Computed values

| Compound | Space group | System | Theory | Remark | Electron affinity [eV] | measured |
|---|---|---|---|---|---|---|
| Ga2AlAsSb2 | P3m1 | (11-20) facet, 6.4 Å film | HSE06 | - | 4.54 | - |
| Sc5AlN6 | P31m | (10-10) facet, 5.4 Å film | PBEsol | - | 2.10 | - |
| SnGe2SeTe2 | Cm | (010) facet, 10.4 Å film | PW91 | - | 4.16 | - |
| t-hafnium dioxide | - | (100) facet, 9.0 Å film | PBEsol | - | 1.95 | HfO2 (phase not stated): electron affinity = 2.7 eV |
| bismuth oxytelluride | I4/mmm | (101) facet, 7.7 Å film | PBEsol | - | 3.34 | - |
| PbSnI4 | P2/m | two-dimensional structure, 2 layers | PBE+D3(BJ) | - | 3.78 | - |
| wurtzite cuprous chloride | - | (11-20) facet, 7.7 Å film | PW91 | - | 3.60 | - |
| zinc germanium dinitride | R3m | (11-20) facet, 9.7 Å film | PBE | - | 5.05 | - |
| CdMnCl4 | P2/m | two-dimensional structure, 1 layer | r2SCAN+rVV10 | - | 3.82 | - |
| ordered GaSe0.5S0.5 | R3m | two-dimensional structure, 1 layer | PBE+rVV10L | doubtful | 4.00 | - |
| Sb2SeTe2 | R3m | sheet, 1 layer | HSE06 | doubtful | 4.50 | - |
| rock-salt TlBr | Fm-3m | (110) surface, 13.9 Å film | HSE06@PBE | - | 2.72 | - |
| YScN2 | - | (110)-oriented slab, about 10 Å thick ({100} on the underlying cubic axes), with Al for the outermost Y | HSE06 | - | 3.72 | - |
| ZnTlGaO4 | R3m | (11-20) facet, 8.5 Å film | PBE+D3(BJ) | - | 5.42 | - |
| In2Ga4Se3Te2S | - | two-dimensional structure | revPBE | doubtful | 3.59 | - |
| β-InGaO3 | - | (100) facet, 19.0 Å film | SCAN | - | 4.70 | - |
| diaspore (HAlO2) | Pnma | (010) surface, 4.3 Å film | PBE | - | 4.68 | - |
| CuIn2PS2 | I-4m2 | (100) facet, 8.0 Å film | HSE06 | - | 4.34 | - |
| ordered Sn0.5Ge0.5SSe | Pm | two-dimensional structure, 1 layer | rev-vdW-DF2 | doubtful | 5.62 | - |
| Sb2SSeTe | P2_1/m | two-dimensional structure, 1 layer | PBE+D3 | - | 4.23 | - |
| double perovskite Sr2CoReO6 | - | (100) facet, 11.2 Å film | PBE | not the ground state; doubtful | 4.02 | - |
| lead(II) selenide | - | (001)-oriented slab, about 9 Å thick, with Mg for the outermost Pb | revPBE | - | 4.57 | - |
| Pb2Bi2Te5 | Cm | (010) facet, 9.5 Å film | HSE06@PBE | doubtful: the step to a band edge, which was taken from another method's bands, may not hold here | 4.42 | - |
| MgSnO2 | P2_1/m | (010) facet, 5.3 Å film | AM05 | - | 2.73 | - |
| thortveitite-type magnesium diarsenate | C2/m | (110) facet, 10.2 Å film | revTPSS | - | 3.92 | - |
| BeSiP2 | R3m | (11-20) facet, 9.0 Å film | PBE+D3 | - | 5.09 | - |
| In2GaP2As | Imm2 | (100) facet, 4.2 Å film | HSE06@PBE | - | 3.32 | - |
| ordered PbSe0.2Te0.8 | R-3m | (11-20) facet, 9.0 Å film | HSEsol | - | 3.83 | - |
| ordered Ga0.75Al0.25As | P3m1 | (11-20) facet, 4.1 Å film | PBEsol | - | 3.61 | - |
| ordered In0.5Ga0.5S | R3m | two-dimensional structure, 4 layers | HSE06@PBE | doubtful | 3.99 | - |
| SnSSe | P3m1 | sheet, 2 layers | revTPSS | - | 5.45 | - |
| h-magnesia | - | (0001) facet, 12.7 Å film | PBEsol | - | 2.30 | MgO (Fm-3m): electron affinity = 1 eV |